SiAs4S4 in I-4, No. 82, carriers: holes by a thermal average over PBEsol's bands (fitted to HSE06's, with spin-orbit coupling) -> hole conductivity effective mass (HSE06 bands) 0.811 m₀
HgCd2BeTe4 in P-4m2, carriers: holes by a thermal average over PBEsol's bands (fitted to HSE06's, with spin-orbit coupling) -> hole conductivity effective mass (HSE06 bands) 0.304 m₀
LiAl3GeSb2 in Imm2, No. 44, carriers: holes by a thermal average over PBEsol's bands (fitted to HSE06's, with spin-orbit coupling) -> hole conductivity effective mass (HSE06 bands) 0.299 m₀
CuBTe2 in I-42d, carriers: holes by a thermal average over PBEsol's bands (fitted to HSE06's, with spin-orbit coupling) -> hole conductivity effective mass (HSE06 bands) 0.313 m₀
GaSiAsSe in P-6m2, No. 187 by a thermal average over PBEsol's bands (fitted to HSE06's, with spin-orbit coupling) -> hole conductivity effective mass (HSE06 bands) 0.319 m₀
Rb2Sn2O3 in I213, No. 199, carriers: holes by a thermal average over PBEsol's bands (fitted to HSE06's) -> hole conductivity effective mass (HSE06 bands) 0.325 m₀
RbAu in Pm-3m, carriers: holes by a thermal average over PBEsol's bands (fitted to HSE06's, with spin-orbit coupling) -> hole conductivity effective mass (HSE06 bands) 0.160 m₀
rhombohedral aluminum carbide by a thermal average over PBEsol's bands (fitted to HSE06's) (remark: not converged) -> hole conductivity effective mass (HSE06 bands) 2.324 m₀
InAl2Sb3 in P-4m2, No. 115, carriers: holes by a thermal average over PBEsol's bands (fitted to HSE06's, with spin-orbit coupling) -> hole conductivity effective mass (HSE06 bands) 0.390 m₀
AgAl3As2Se2 in P-4m2, No. 115 by a thermal average over PBEsol's bands (fitted to HSE06's, with spin-orbit coupling) -> hole conductivity effective mass (HSE06 bands) 1.004 m₀
Au2GaAlO4 in P-3m1, carriers: holes by a thermal average over PBEsol's bands (fitted to HSE06's, with spin-orbit coupling) -> hole conductivity effective mass (HSE06 bands) 0.652 m₀
PdO2 (palladium dioxide) in Pnnm, No. 58 by a thermal average over PBEsol's bands (fitted to HSE06's, with spin-orbit coupling) -> hole conductivity effective mass (HSE06 bands) 1.616 m₀
2H-AgGaO2 in P63/mmc, carriers: holes by a thermal average over PBEsol's bands (fitted to HSE06's) -> hole conductivity effective mass (HSE06 bands) 1.592 m₀
LiPN2 in I-42d, No. 122, carriers: holes by a thermal average over PBEsol's bands (fitted to HSE06's) -> hole conductivity effective mass (HSE06 bands) 1.254 m₀